Calculated properties

compound	symmetry	system	functional	remark	magnetic moment [μ_B/atom]	experiment
AuCoAs	#189	-	PW91	-	0.29	-
Co3PdB2	Fmm2	-1.5% uniaxial strain along [001]	RPBE	-	0.53	-
MnAlO₃	#2	under biaxial strain of +2.4% in the (001) plane	GGA-PBE	-	0.00	-
TiCo₂Hg	#225	constrained to the TiCo₂Sn lattice	GGA-PBEsol	-	0.00	-
FePd6In	P4/mmm	on the lattice of FePd6Au	LDA	-	0.52	-
HFeSe₂	#2	-	r²SCAN	-	0.00	-
Fe7Ni	Cmmm	-	GGA-PBE	-	2.08	-
Zn₇MnAs₄	#111	under 1 GPa pressure	GGA-PBE	-	0.18	-
V₃Pd₂O₉	#9	-	r²SCAN	-	0.07	-
CoAuCu	#156	under 7.5 GPa pressure	GGA-PBEsol	-	0.00	-
Sr₂RuPbO₆	#87	-	HSE06	-	0.26	-
Fe₂GaO₄	#74	-	r²SCAN	-	0.05	Fe2GaO4 (spinel, Fd-3m): saturation moment per atom = 0.679 μB (quenched)
Sr₂TiRuO₆	#87	under biaxial strain of +0.5% in the (001) plane	GGA-PBE	-	0.20	-
Mo₄GaSe₄S₄	#8	-2.25% [001] uniaxial strain	GGA-PBEsol	-	0.06	-
BiCr₂FeO₆	#146	-	r²SCAN	-	0.10	-
SrV₂AgO₆	#65	-	r²SCAN	-	0.10	-
LaVO₃	#221	constrained to the NdVO₃ lattice	TPSS	doubtful	0.38	-
Ca₂CdNiO₆	#123	-	GGA-PBEsol	-	0.17	-
Fe₂PtNi	#99	-	GGA-PBEsol	-	1.60	-
B20 MnSi	-	-	GGA-PBE	-	0.47	saturation moment per atom = 0.2 μB (below Curie temperature)
Sr2CuSbO6	Fm-3m	+2% uniaxial strain along [001]	GGA-PBEsol	-	0.00	-
MgCu₃O₄	#215	under 4 GPa pressure	GGA-PBE	-	0.32	-
SnNiPF	#123	-	LDA+U	-	0.25	-
Sr₄Cr₂O₇	#64	-	r²SCAN	-	0.00	-
Mg₆MnZnO₈	#123	-	r²SCAN	-	0.31	-
MnFe2Al	I4/mmm	-	GGA-PBEsol	-	0.00	MnFe2Al (L2_1, Fm-3m): saturation moment per atom = 0.395 μB
FeNiB₂	#38	-	r²SCAN	-	0.35	-
IrCo₂Ni	#123	under 16 GPa pressure	r²SCAN	-	1.32	-
NiCoCu₂In₂	#187	constrained to the NiAgCu₂In₂ lattice	GGA-PBE	-	0.16	-
CoSbO₄	#119	under biaxial strain of -0.8% in the (100) plane	GGA-PBE	doubtful	0.17	-
La₂NiSiO₆	#123	-	LDA	-	0.05	-
RuNbO₄	#65	under biaxial strain of -2.4% in the (001) plane	GGA-PBE	-	0.06	-